DFT results

When F6 Pd1 Rb2 (Fm-3m) is calculated with r2SCAN+rVV10, the density is 4.37 g/cm³, the energy above competing phases is 9 meV/atom and the cohesive energy is 3.64 eV/atom.
We ran DFT (r2SCAN) on a (111)-oriented surface of B2 Ba1 Ga2 O7 (Cmcm) and found that its surface energy is 1.06 J/m2.
When In1 Te1 (P63/mmc) is calculated with perturbation theory (r2SCAN), the electronic permittivity, as AMSET was given it is 8.3.
We ran phonons alone in r2SCAN, at 300 K on Th2NiC2 (I4/mmm) and found that its mean free path of electrons at 300 K in r2SCAN is 15.6 nm.
We ran DFT (r2SCAN) on NbMo4 (R-3m) and found that its net magnetic moment is 0.00 μB/atom.
When monoclinic perovskite BiMnO3 (C2/c) is calculated with Meep, on r2SCAN+U with the gap of HSE06, the wire-grid extinction ratio at 193 nm is 35.8 dB and the wire-grid transmittance at 193 nm is 18 %.
When Al9 Nd2 Rh3 (Cmcm) is calculated with DFT (PBEsol) (remark: 4f moments left out), the net magnetic moment is 0.00 μB/atom.
We ran Boltzmann equation in r2SCAN+rVV10 on Mg4ZnSe5 (Cmc21) (temperature: 300) and found that its mean lattice thermal conductivity in r2SCAN with dispersion forces at 300 K is 11.5 W/(m K), its lattice thermal conductivity in its worst direction at 300 K by the Boltzmann equation in r2SCAN is 10.04 W/(m K), its ratio of the best direction's lattice thermal conductivity to the worst's at 300 K by the Boltzmann equation in r2SCAN is 1.32, its mean width of the phonons, as a share of their frequency, at 300 K by the Boltzmann equation in r2SCAN is 0.83 % and its share of the lattice thermal conductivity that is tunnelling between modes at 300 K by the Boltzmann equation in r2SCAN is 2.15 %.
When Ba3 Ce1 Se7 (Imm2) (temperature: 300, bands: hse06, doping: 19) is calculated with Boltzmann transport at a constant relaxation time (r2SCAN's bands fitted to HSE06's, with spin-orbit coupling), the Seebeck coefficient with 10¹⁹ electrons per cm³ at 300 K from the bands alone is -498 μV/K, the conductivity mass with 10¹⁹ electrons per cm³ at 300 K is 5.09 mₑ, the complexity factor with 10¹⁹ electrons per cm³ at 300 K is 0.9, the peak power factor with electrons at 300 K for 10 fs is 6.4 μW/(cm K²), the peak power factor with electrons at 300 K for 10 fs along the best axis is 14.1 μW/(cm K²) and the ratio of the best axis's peak power factor with electrons at 300 K to the worst axis's at that doping is 5.5.
We ran DFT (r2SCAN) on rock-salt BeTe and found that its formation energy is 0.12 eV/atom.
We ran hybrid DFT (HSE06) on Ga1 O3 Ti1 (P-31m) and found that its calculated least direct gap is 3.38 eV.
We ran DFT (r2SCAN) on In1 Pd1 Tb1 (P-62m) (remark: 4f moments left out) and found that its net magnetic moment is 0.00 μB/atom.